First-principles data

We ran optB88-vdW//rev-vdW-DF2 on the surface reaction CCCCC(a) → CCC(a) + C2(a) over Si-terminated IrSi(011) (axes b < a < c) (remark: the same calculation in rev-vdW-DF2 missed its lab check) and found that its activation energy from the adsorbed reactant is 1.47 eV.